SiF₄ + AlI₃ → SiF₃I + AlFI₂ ligand-exchange transition state in the gas phase, on the S = 0 spin surface
functional: ωB97X-D3(BJ)
r(Si–F) for the bond being broken: 1.77 Å
Si-F Mayer bond order (breaking bond): 0.69
r(Al–I) for the bond being broken: 2.55 Å
Al-I Mayer bond order (breaking bond): 0.81
length of the forming Si–I bond: 2.71 Å
MBO(Si···I) for the bond being formed: 0.68